Computed values

* Sr2Au7Ga (P-4m2): DFT-r2SCAN mean Bader basin volume V_Bader of Sr 18.7 Å³, mean Bader basin volume V_Bader of Au 24.3 Å³, mean Bader basin volume V_Bader of Ga 16.9 Å³
* CuAu-ordered GaSb0.5As0.5 (P-4m2): r²SCAN+rVV10 mean Bader basin volume V_Bader of Ga 18.6 Å³, mean Bader basin volume V_Bader of Sb 34.7 Å³, mean Bader basin volume V_Bader of As 29.8 Å³
* Ba2IrGa7 (P-4m2): DFT-r2SCAN mean Bader basin volume V_Bader of Ba 25.4 Å³, mean Bader basin volume V_Bader of Ir 25.7 Å³, mean Bader basin volume V_Bader of Ga 20.2 Å³
* Rb3Cu2PdF9 (C2): r²SCAN+U mean Bader basin volume V_Bader of Rb 22.4 Å³, mean Bader basin volume V_Bader of Cu 8.9 Å³, mean Bader basin volume V_Bader of Pd 14.1 Å³, mean Bader basin volume V_Bader of F 13.3 Å³